## melt-quenched amorphous InGaZnO4 (quench rate 3 K/ps), Ga atom (bonded to 4 O; 3.64 Å from the defect) at an O vacancy (charge 0; the missing O was bonded to 1 In, 1 Ga and 1 Zn; nearest metals Ga at 1.6 Å, Zn at 1.6 Å, In at 1.9 Å, Ga at 3.5 Å and Ga at 3.6 Å)
HSE06 on r2SCAN geometries results
remark: such values missed their lab check; a learned potential made the glass
C_Q(⁷¹Ga): 13.2 MHz

## h-BN (space group P63/mmc), Al on B's site, at the measured lattice, charge -1, spin 1/2, about Cs symmetry, nucleus: N with 2 B at 1.41 Å and 1 Al at 1.78 Å, 3.63 Å from the atom with the most spin, mean of 2 alike
HSE results
remark: this charge is never the stable one
smallest-magnitude principal value of the ¹⁴N hyperfine tensor: 2.99 MHz
¹⁴N A-tensor eigenvalue of intermediate magnitude: 3.03 MHz
principal ¹⁴N hyperfine coupling constant of largest magnitude: 4.58 MHz
core spin-polarisation contribution to the ¹⁴N Fermi contact term: -0.30 MHz

## wurtzite ZnO (space group P63mc), Pb on Zn's site, net spin 0 μB at charge +2 and 1 μB at charge +1
HISS results
mass-weighted lattice relaxation ΔQ between the +2 and +1 charge states: 1.70 amu^½ Å
largest atomic displacement between the +2 and +1 charge states: 0.18 Å

## MgO, Mn-for-Mg substitution, charge 0, spin 5/2, about Oh symmetry, nucleus: Mn with 6 O at 2.16 Å, part of the defect and with the most spin
r2SCAN on HSE06 geometries results
atomic spin population (Voronoi partitioning): 4.542 electrons